compound & space group & system & theory & remark & calculated largest spacing between adjacent energy levels near the Fermi level [eV] & calculated HOMO-LUMO energy gap ΔE$_{HL}$ [eV] \\
\hline
Al$_2$PAs & P3m1 & neutral phosphorus vacancy (VP) (site 2 of 4), 64-atom cell & LDA & doubtful: the moment doesn't fit the electron count, so bands are partly filled on this k-mesh & 0.311 & 0.000 \\